Calculated properties

* Al(CH₃)Cl₂* → Al(CH₃)Cl* + Cl* on the Al-terminated D0₂₃ ZrAl₃(110) surface: harmonic transition-state theory on optB88-vdW//rev-vdW-DF2 (remark: the same calculation in rev-vdW-DF2 missed its lab check on barriers) log10(k_f/s⁻¹) at 200 °C 11.4, log10(k_f/s⁻¹) at 300 °C 11.6, log10(k_f/s⁻¹) at 400 °C 11.8, common logarithm of the rate constant of the back reaction in s⁻¹ per site, at 300 °C and unit coverages 11.7, log10 of the reactive sticking probability at 300 °C 0.0
* gallium nitride, In-for-Ga substitution next to a Li-for-Ga substitution, charge 0, spin 1, about C1 symmetry: DD-PBE0 on HSE06 geometries total spin population on the Ga atoms -0.04 electrons, total spin population on the In atoms 0.00 electrons, total spin population on the Li atoms 0.05 electrons, total spin population on the N atoms 1.98 electrons
* TS2 for Ge–O bond cleavage in Ge(OH)-OGeOH (GeO cluster model) by aqueous HF₂⁻, 3 further explicit waters, etchant at 1 mol/L, associative path; at this point: H transfer: B3LYP-D4/C-PCM r(Ge–O_leaving) 1.988 Å, modulus of the imaginary frequency ω_i 703 cm^-1
* the reaction CH3C* → CH3* + C* on Rh(100): rev-vdW-DF2 carbon–carbon distance in the transition structure (bond being broken) 2.00 Å, ν‡ (magnitude of the imaginary frequency, fixed slab) 401 cm^-1, total net Bader charge of the adsorbed species in the TS geometry -0.42 e, ΔE_ZPE‡ for the forward reaction -0.07 eV
* Ge(111) surface with each topmost Ge atom bonded to one H atom, etch step (*Ge)Si(OH)3 + H2O(g) → *GeH + Si(OH)4(g) (H2O breaking the last Si-Ge back bond), 1.25 nm² cell: rev-vdW-DF2//r²SCAN+rVV10 (remark: r2SCAN+rVV10 missed its lab check on barriers) activation energy E_a with respect to the adsorbed reactant state 1.13 eV, ΔE‡ measured from the separated reactants 0.66 eV, ΔE‡_rev (adsorbed products → TS) 1.40 eV
* Si(100)(2×1) with 0.5 ML NH₂ and 0.5 ML H paired on each dimer, with NH₂ confined to one side of the row, Cl atom (bonded to Ta; one of 5 alike) of intact adsorbed TaCl5, coverage 0.85 per nm²: PBEsol ΔSCF on r²SCAN+rVV10 geometries (remark: not checked against measurements; less sure, as electrons probably drifted into a level that the hole pulls down) core-level Cl 2p3/2 binding-energy shift relative to Cl bonded to Ta in gaseous TaCl₅, a mean over 5 such atoms -2.59 eV
* prereaction complex for gas-phase formation of PtH(SH)Cl₂(CO) from PtCl₂(CO) and H₂S by oxidative addition (OA), singlet: ωB97X-D3(BJ) distance between the S and H atoms whose bond is broken in the reaction 1.35 Å, Mayer bond order of the reaction's scissile S–H bond 0.95, platinum–sulfur distance for the bond that the reaction forms 2.34 Å, MBO of the Pt–S bond that forms in the reaction 0.63, platinum–hydrogen distance for the bond that the reaction forms 2.91 Å, MBO of the Pt–H bond that forms in the reaction 0.00
* the reaction BH2N(C(CH3)(NCH3))(CH3)* → BHN(C(CH3)(NCH3))(CH3)* + H* on Cu(111): r²SCAN+rVV10//rev-vdW-DF2 (remark: the same calculation in rev-vdW-DF2 missed its lab check; a lower, chelated state may have been missed) forward activation barrier from the adsorbed reactant 0.71 eV
* single CuInP₂S₆-type layer of AgLaP₂Se₆, relaxed from a polar start, dipole pointing down: PBEsol in Quantum ESPRESSO on VASP's geometries (remark: not checked against measurements) out-of-plane 2D polarisation (positive upwards) -2.14 pC/m
* N dangling bond (backed by two Si) near the interface of Si3N4 on GaN(1-100), 3.4 Å into the amorphous Si3N4 from interface 2, total charge 0, reaction: N• + H2 → N-H + H: HSE06 (remark: one path at one site in one model; the released atom ends up bonded, not free; more than one step, with one saddle converged; not checked against measurements) E_TS − E_IS 0.13 eV
* sapphire (aluminum oxide), La-for-Al substitution next to an Y-for-Al substitution, charge -1, spin 1/2, about C1 symmetry, nucleus: Al with 6 O at 1.83 to 2.01 Å, 2.98 Å from the atom with the most spin: HSE06 (remark: the isotropic part lacks core polarization) smallest-magnitude principal value of the ²⁷Al hyperfine tensor 17.6 MHz, intermediate-magnitude principal value of the ²⁷Al hyperfine tensor 18.0 MHz, largest-magnitude principal component of A(²⁷Al) 19.0 MHz
* zinc oxide, Cu-for-Zn substitution next to a Na-for-Zn substitution, charge -1, spin 1/2, about Cs symmetry, nucleus: Na with 4 O at 2.18 to 2.22 Å, part of the defect, 3.11 Å from the atom with the most spin: r²SCAN on HSE06 geometries (remark: the isotropic part lacks core polarization) ²³Na Fermi contact term -0.52 MHz, anisotropic ²³Na hyperfine constant b (A∥ = a + 2b) 0.63 MHz
* bare Ru(10-10), ordered monolayer of the thiol C4H10S (R-SH → RS* + ½ H2, R = butyl): rev-vdW-DF2 (remark: not checked against measurements; a small difference, which magnifies errors) ΔE per added molecule (3.49 → 4.36 molecules/nm², ΔE < 0 favorable) -2.8 eV
* amorphous multicomponent oxide with In, Ga and Zn cations in a mole ratio of 5:1:6, O atom (of those within 4 Å) whose 1s level changes most at an O vacancy (charge 0): HSE06 ΔSCF on r²SCAN geometries (remark: not checked against measurements; a learned potential made the glass; some sites may ionize in a larger cell; some sites include a lasting rearrangement of the glass) mean O 1s binding-energy shift of the 5 sites coordinated by 1 In and 3 Zn, referenced to the mean for O in the defect-free film 0.05 eV
* the gas-phase reaction Y(SiH3)3 → Y(SiH3)2 + SiH3: PBE0-D3(BJ) (remark: not checked against measurements) ΔrS(298 K, 1 bar) 138 J/(mol K)
* amorphous multicomponent oxide with In, Ga and Zn cations in a mole ratio of 4:1:1, O atom (bonded to 3 In and 1 Zn; to 4 In and 1 Zn without the defect; 2.87 Å from the defect) at an O vacancy holding one H (charge -1; as H on metal; the missing O was bonded to 4 In; nearest metals In at 1.6 Å, In at 2.0 Å, In at 2.3 Å, In at 2.7 Å and In at 3.8 Å): LAK on r²SCAN geometries (remark: such values missed their lab check; a learned potential made the glass; it may ionize in a larger cell; metals trap two of the electrons, and in HSE06 such forms are almost never as stable as charge +1) ¹⁷O NMR quadrupolar coupling parameter C_Q 0.45 MHz